formula	system	theory	remark	result
addition WO2Cl2(g) + BH3(g) → WH(O)(BH2O)Cl2(g)	-	PW6B95-D3(BJ)//ωB97X-D3(BJ)	not checked against measurements	transition-state enthalpy at 298 K (relative to the separated reactants, singlet path, step 2 of 2) -77.8 kJ/mol
cyclo[CCCHCHCHCH]* → cyclo[CCCCHCHCH]* + H* on the Al-terminated (100) surface of RuAl	-	harmonic transition-state theory on r2SCAN+rVV10//rev-vdW-DF2	the same calculation in rev-vdW-DF2 missed its lab check on barriers	log10 of the forward rate constant in s⁻¹ (200 °C) -1.4; log10 of the forward rate constant in s⁻¹ (300 °C) 1.1; log10 of the forward rate constant in s⁻¹ (400 °C) 2.8; log10 of the backward rate constant in s⁻¹ (300 °C, per site at unit coverages) 5.9
bare β-Si3N4(0001)	C atom (in C2H5O; bonded to 2 H, O and C) of reacted EtOH (split into C2H5O (on Si) and H (on N)), coverage 0.67 per nm²	r2SCAN ΔSCF on r2SCAN+rVV10 geometries	not checked against measurements; the surface is metastable, as it has a lower form; other products may be lower	core-level C 1s binding-energy shift (relative to C bonded to 2 H, O and C in gaseous EtOH) -1.03 eV; initial-state part of the C 1s shift (relative to C bonded to 2 H, O and C in gaseous EtOH) 0.31 eV; final-state (screening) part of the C 1s shift (relative to C bonded to 2 H, O and C in gaseous EtOH) -1.34 eV
silanol-terminated SiO2 (α-cristobalite, (101) face) with 4.9 single ≡Si–OH sites per nm²	C atom (in C2F3O2; bonded to 2 O and C) of the adsorbed product of the step OH* + CF3COOH → O2CCF3* + H2O, coverage 0.61 per nm²	r2SCAN on r2SCAN+rVV10 geometries	the product may have lower forms	Bader charge of C (ground state) 1.76 e